{"compound": "beta-trisilicon tetranitride", "system": "N self-interstitial, charge state 0, C1 symmetry, close to Cs", "method": "RPBE at r2SCAN's lattice", "length of the defect's N-N bond [Å]": 1.326}
{"compound": "pristine surface of amorphous InGaZnO4", "system": "N atom (bonded to N, and to Zn of the surface) of intact adsorbed N2O, surface coverage 0.86 nm⁻²", "method": "r2SCAN+rVV10", "remark": "one small patch, and a learned potential made the glass", "bond length d(N-N) [Å]": 1.13, "N–Zn bond length to the surface [Å]": 2.17, "vertical offset Δz from the highest non-H atom of the pre-adsorption surface [Å]": 0.3}
{"compound": "wurtzite GaN", "space_group": "P63mc", "system": "interstitial N, charge +1, Cs symmetry", "method": "r²SCAN", "length of the defect's N-N bond [Å]": 1.265, "total spin magnetic moment [Bohr magnetons]": 2}
{"compound": "amorphous Al2O3 with a surface fluorine density of 7.2 nm⁻²", "system": "N atom (bonded to N and O) of intact adsorbed N2O, surface coverage 0.90 nm⁻²", "method": "r2SCAN+rVV10", "remark": "one small patch, and a learned potential made the glass; the surface is metastable, as it has a lower form", "bond length d(N-N) [Å]": 1.11, "interatomic distance between bonded N and O atoms [Å]": 1.20, "vertical offset Δz from the highest non-H atom of the pre-adsorption surface [Å]": 0.8}
{"compound": "TiN(111) slab capped by a complete O plane in place of the next N plane, with one O–H bond per three capping O atoms", "system": "N atom (in N2, which has no bond to the surface; bonded to N; accepting an H bond from O; one of 2 alike) of reacted N2O (split into N2 (with no bond to the surface) and O (on Ti)), surface coverage 1.08 nm⁻²", "method": "r2SCAN+rVV10", "remark": "an idealized termination; other products may be lower", "bond length d(N-N) [Å]": 1.09, "H···A distance as acceptor A in O–H···A [Å]": 2.05, "vertical offset Δz from the highest non-H atom of the pre-adsorption surface [Å]": 2.7}
{"compound": "bare, unpassivated NiSi(010) (space group No. 62, Pnma setting, b shortest)", "system": "N atom (in N2; bonded to N) of reacted N2O (split into N2 (on Ni) and O (on Si)), surface coverage 0.89 nm⁻²", "method": "r2SCAN+rVV10", "remark": "the thin slab distorts; the surface is metastable, as it has a lower form; other products may be lower", "bond length d(N-N) [Å]": 1.10, "vertical offset Δz from the highest non-H atom of the pre-adsorption surface [Å]": 3.3}
{"compound": "bare NiAl(110)", "system": "N atom (in N2; bonded to N) of reacted N2O (split into N2 (on Ni) and O (on Al and Ni)), coverage 1.08 per nm²", "method": "r2SCAN+rVV10", "remark": "other products may be lower", "bond length d(N-N) [Å]": 1.11, "vertical offset Δz from the highest non-H atom of the pre-adsorption surface [Å]": 3.0}